Calculated properties

Crystal	System	Theory	Remark	Surface reaction barrier from the adsorbed reactant, E_act [eV]	Transition-state energy relative to the separated reactants [eV]	Activation energy of the reverse reaction starting from the adsorbed products [eV]	Overall reaction barrier, maximum energy rise from any state to a subsequent state, including product desorption [eV]
hydroxylated α-cristobalite SiO2(101) with 4.9 single silanols per nm²	reaction O-Cu(acac)* + N2H4 → O-Cu(NHNH2)* + Hacac (co-reactant's ligand exchange; following O-H* + Cu(acac)2 → O-Cu(acac)* + Hacac; the grafted Cu is bonded to one O of the surface), 1.63 nm² cell	r2SCAN+rVV10	this method missed its lab check on barriers	1.60	0.16	0.06	1.86